With DD-PBE0 on HSE06 geometries, we obtain for Sn on Ga's site next to interstitial F in InGaZnO4 (P2/m) (Ga and Zn ordered in rows, charge +1, spin 1/2, about Cs symmetry, nucleus: In with 6 O at 2.16 to 2.26 Å, 5.15 Å from the atom with the most spin) (remark: the isotropic part lacks core polarization) an isotropic hyperfine coupling constant a_iso for ¹¹⁵In of -8.30 MHz and a ¹¹⁵In anisotropic HF coupling A_aniso (A∥ = A_iso + 2A_aniso) of 0.09 MHz.
With PBEsol on HSE06 geometries, we obtain for a vacancy on the In sublattice adjacent to a Ga-for-In substitution in bixbyite indium(III) oxide (Ia-3) (charge 0, spin 1/2, on the In site with 6 O at a mean 2.19 Å and the In site with 6 O at a mean 2.19 Å, about C1 symmetry, nucleus: In with 6 O at 2.09 to 2.49 Å, 2.49 Å from the atom with the most spin) (remark: the isotropic part lacks core polarization) an isotropic hyperfine coupling constant a_iso for ¹¹⁵In of -29.3 MHz and a ¹¹⁵In anisotropic HF coupling A_aniso (A∥ = A_iso + 2A_aniso) of 0.72 MHz.
With r²SCAN on HSE06 geometries, we obtain for a vacancy of In in zinc-blende InP (F-43m) (charge 0, spin 1/2, about Cs symmetry, nucleus: In with 3 P at 2.59 to 2.70 Å and 1 In at 3.09 Å, 3.65 Å from the atom with the most spin, mean of 2 alike) (remark: a lower, rearranged state exists; the state is in doubt; the isotropic part lacks core polarization; in a test radical the isotropic part was over 25% off the all-electron value) an isotropic hyperfine coupling constant a_iso for ¹¹⁵In of 512 MHz and a ¹¹⁵In anisotropic HF coupling A_aniso (A∥ = A_iso + 2A_aniso) of 21.7 MHz.
Calculations on In on Al's site in α-Al2O3 (R-3c) (charge +1, spin 1/2, about C1 symmetry, nucleus: In with 6 O at 1.99 to 2.37 Å, part of the defect, 2.37 Å from the atom with the most spin) with DD-PBE0 on HSE06 geometries (remark: the isotropic part lacks core polarization) yield an isotropic hyperfine coupling constant a_iso for ¹¹⁵In of -161 MHz and a ¹¹⁵In anisotropic HF coupling A_aniso (A∥ = A_iso + 2A_aniso) of 4.71 MHz.
With PBEsol on HSE06 geometries, we obtain for a Si vacancy adjacent to In on a lattice site in silicon-I (charge 0, spin 1/2, about C2h symmetry, nucleus: In with 6 Si at 2.85 to 2.87 Å, part of the defect, 2.85 Å from the atom with the most spin) (remark: sensitive to the k-mesh; the isotropic part lacks core polarization) an isotropic hyperfine coupling constant a_iso for ¹¹⁵In of -149 MHz and a ¹¹⁵In anisotropic HF coupling A_aniso (A∥ = A_iso + 2A_aniso) of -0.54 MHz.